DFT results

With LDA, we obtain for Pca2₁ ZrO2 with 9.38% Ge on the cation sites (fully relaxed (zero stress), one Zr29Ge3O64 SQS realization, single ferroelectric domain, Voigt axes 1 ∥ long lattice vector and 3 ∥ P counted from fluorite) (remark: not checked against measurements) an elastic constant C11 of 330 GPa, an elastic constant C22 of 383 GPa, an elastic constant C33 of 392 GPa, an elastic constant C23 of 142 GPa, an elastic constant C13 of 123 GPa and an elastic constant C12 of 141 GPa.
Calculations on gaseous V(SH)2⁺ (triplet, cation of: bis(sulfanyl)vanadium) with PBE0-D3(BJ)//ωB97X-D3(BJ) yield an electronic energy of the quintet relative to the triplet of 0.60 eV.
With HSE06 on r²SCAN+rVV10 geometries, we obtain for non-polar orthorhombic (Pbcn) Hf0.5Zr0.5O2 with S on 3.12% of the anion sites (fully relaxed, single Hf16Zr16O62S2 SQS) (remark: not checked against measurements) an energy relative to the polar Pca21 phase of -15.2 meV per formula unit.
Calculations on InEt3 adsorbed on bare β-Ga2O3(010) (coverage 0.73 per nm², reacted: split into InC4H10 (on O) and C2H5 (on Ga), 1 In-C bond opened) with RPBE-D3//r²SCAN+rVV10 (remark: not checked against measurements; the surface is metastable, as it has a lower form; other products may be lower) yield a reactive adsorption energy from the gas (negative if exothermic) of -3.10 eV.
With PBEsol on r²SCAN+rVV10 geometries, we obtain for LaAlO3 perovskite ((001) film at +2% biaxial strain, space group Imma, pseudocubic axes a ≤ b) (remark: this method missed its lab check) an optical permittivity along a of 4.84, an optical permittivity along b of 4.84 and an optical permittivity along c of 4.72.
Calculations on the reaction O-H* + TaCl5 → O-TaCl4* + HCl (first ligand exchange) on amorphous Ta2O5 surface bearing 4.7 OH groups per nm² (slab model with a 1.27 nm² lateral cell) with rev-vdW-DF2//r²SCAN+rVV10 (remark: not checked against measurements; one patch of a glass that a learned potential made; other bonds change too) yield an adsorption energy before reaction (negative if bound) of -2.26 eV, a reaction energy (from the separated reactants to the separated products) of -1.35 eV, a reaction energy (from the separated reactants to the adsorbed products, before desorption) of -1.81 eV and a desorption energy of the gaseous product of 0.46 eV.
With HSE06, we obtain for the point defect Vac(B) in cubic BN (charge 0, spin 3/2, about Td symmetry, nucleus: B with 4 N at 1.56 Å, 2.97 Å from the atom with the most spin, mean of 6 alike) (remark: in a test radical the isotropic part was over 25% off the all-electron value) a principal ¹¹B hyperfine value (smallest in size) of 0.39 MHz, a principal ¹¹B hyperfine value (middle in size) of -0.57 MHz, a principal ¹¹B hyperfine value (largest in size) of -0.85 MHz and a core-polarization part of the isotropic ¹¹B hyperfine coupling of 0.02 MHz.
With r2SCAN, we obtain for a-InGaZnO (In:Ga:Zn = 5:1:6) with one O atom replaced by N (charge -1, as a nitride ion, with N bonded to Zn at 1.90 Å, Ga at 1.90 Å, Zn at 2.13 Å, In at 2.25 Å) (remark: a learned potential made the glass) a highest harmonic wavenumber of the defect's atoms, with the host held of 647 cm-1 and a Bader charge of that N of -1.52 e.
With rev-vdW-DF2//r²SCAN+rVV10, we obtain for the etch step (*Si)2(*SiH)SiH + NH3(g) → (*Si)2SiH(NH2) + *SiH2 (NH3 breaking the Si-Si dimer bond) on H-terminated Si(100)-(2×1), one H per dimer atom (periodic surface cell, 1.18 nm² in area) (remark: not checked against measurements) an adsorption energy before reaction (negative if bound) of -0.20 eV and a reaction energy (from the separated reactants to the product) of -0.30 eV.
Calculations on Sc(MeCp) adsorbed on Al/Sc-terminated Al3Sc(111) with rev-vdW-DF2 yield a net Bader charge on the adsorbate of 0.78 e, a work function change on adsorption (one adsorbate per 1.16 nm²) of -0.58 eV and a highest harmonic wavenumber of the adsorbate of 3135 cm-1.
Calculations on a free-standing 0.45 nm thick (112) film of TaAs [I41md, no. 109] (Ta-terminated upper face, dissimilar lower face, 4 atomic layers) with RPBE on rescaled r²SCAN geometries yield a density of states at the Fermi level (broadened, with the Fermi level inside its gap) of 0.0537 states/(eV atom).
Calculations on a surface Si atom (bonded to O and 2 N, and to O of the adsorbate; 2.1 Å below the adsorbate-free surface's top heavy atom) beside reacted MeCHO (turned into C2H6NO (with NH2 from the slab, on Si)) on amorphous Si2N2O with 1.7 NH2, 3.4 OH and 3.4 NH per nm² (coverage 0.85 per nm²) with HSE06 ΔSCF on r²SCAN+rVV10 geometries (remark: its lab check passed, but had no case like this; one small patch, and a learned potential made the glass; the surface is metastable, as it has a lower form; other products may be lower) yield a core-level Si 2p3/2 binding energy (from the vacuum level of the adsorbate-free surface, calibrated to one measured line) of 107.31 eV and a core-level Si 2p3/2 binding-energy shift (relative to the substrate's own line) of 0.61 eV.
With HSE06 on r²SCAN+rVV10 geometries, we obtain for a Pca2_1 HfO2 (101) slab in vacuum (6 cation layers) (polar axis [001], positive face: F⁻ added, negative face: O → F, 1 each per 36 Å²) (remark: this method missed its lab check; the k-mesh can miss a band edge) an ionisation energy (from the bulk band edge, polarization's positive face) of 8.09 eV and an ionisation energy (from the bulk band edge, polarization's negative face) of 8.47 eV.
Calculations on the aqueous cleavage of the Ge-Ge bond of Ge(GeH3)2(OH)-GeH3 (a cluster model of germanium) by F⁻ (3 further explicit waters, etchant at 1 mol/L, direct path with no adduct) with B3LYP-D4/C-PCM (remark: this method missed its lab check; ωB97M-V's barriers for Ge and SiGe are far above those from measured etch rates) yield a Gibbs energy rise at 25 °C (between the two points that set ωB97M-V's barrier) of 133.0 kJ/mol.
With r²SCAN+rVV10, we obtain for the 6-cation-layer free-standing (10-10) slab of hexagonal wurtzite ZnO (P63mc) (2×1 cell of area 34 Å², 1 O added to each side in a peroxo configuration) (remark: not checked against measurements) an effective coordination number in cation layer 1 (counted from the surface, mean of both faces) of 3.5, an effective coordination number in cation layer 2 (counted from the surface, mean of both faces) of 4.0 and an effective coordination number in cation layer 3 (counted from the surface, mean of both faces) of 4.0.
Calculations on the point defect Be(C) in 4H-SiC (at the k site of C, total magnetic moment 3 μ_B for q = +1 and 2 μ_B for q = 0) with r²SCAN + one-dimensional multiphonon theory with HSE06 coupling (remark: one charge is never the lowest (negative U); the same atoms are lower as another defect; the spin is unsure; from an extrapolated curve; other routes probably dominate; such values missed their lab check badly, and real capture can be far faster) yield a direct multiphonon capture cross-section at 300 K (electron capture at charge +1) of 1.6e-22 cm².